Task: estimate the PBE result for Mo replacing Nb (Mo(Nb)) in TaNbO5 (tantalum niobium oxide) in P1, triclinic (1 of 4 replaced).
Answer: substitution energy 2.99 eV

Q: What does PET-OMat-S (machine-learned potential) give for As replacing Si (As(Si)) (site 1 of 5) in GeSi5W3 in Cm, monoclinic (1 of 15 replaced)?
A: The substitution energy is 1.10 eV.

Task: estimate the r2SCAN result for Cd replacing Pb (Cd(Pb)) in Pd6ZnPb intermetallic in P4/mmm, tetragonal (1 of 4 replaced).
Answer: substitution energy 0.11 eV

Q: What does PBE+D3(BJ) give for Hg replacing Al (Hg(Al)) (next to 1 Al and 3 S) in ordered AlSe0.5S0.5 in P-6m2, hexagonal (1 of 16 replaced)?
A: The substitution energy is 1.79 eV.

Q: What does PBE give for Zn replacing Cu (Zn(Cu)) (site 3 of 3) in eta2-AlCu in C2/m, monoclinic (1 of 15 replaced) (remark: doubtful: it includes the strain energy of another functional's geometry)?
A: The substitution energy is 0.65 eV.

Task: estimate the PET-OMat-S (machine-learned potential) result for vanadium replacing Pt (site 1 of 5) in ordered PtS0.4Se1.6 in P1, triclinic (1 of 10 replaced) (remark: doubtful: it includes the strain energy of another functional's geometry).
Answer: substitution energy -0.31 eV

Task: estimate the r²SCAN+rVV10 result for Co substituting for Fe in LiFeP in P4/nmm (1 in 8) (remark: doubtful: it includes the strain energy of another functional's geometry).
Answer: substitution energy -0.66 eV

Q: What does PBEsol give for In replacing Zn (In(Zn)) (site 1 of 5) in MgS3Se3Zn5 in P3m1, trigonal (1 of 15 replaced)?
A: The substitution energy is 1.69 eV.

Task: estimate the SevenNet-l3i5 (machine-learned potential) result for Sn replacing Sb (Sn(Sb)) in a sheet of BiGeSbTe4 (1 of 4 replaced).
Answer: substitution energy -0.30 eV

Q: What does PBEsol give for Te replacing Se (Te(Se)) in Br2Li4Se2Sr in P4/mmm, tetragonal (1 of 8 replaced)?
A: The substitution energy is 0.85 eV.

Q: What does PBEsol give for Sb replacing Se (Sb(Se)) in CdHg2SeTe2 in P3m1, trigonal (1 of 4 replaced)?
A: The substitution energy is 0.95 eV.

Q: What does LDA give for Si replacing Ga (Si(Ga)) (site 4 of 4) in ordered GaTe0.5Se0.25S0.25 in P3m1, trigonal (1 of 16 replaced) (remark: doubtful: it includes the strain energy of another functional's geometry)?
A: The substitution energy is 1.28 eV.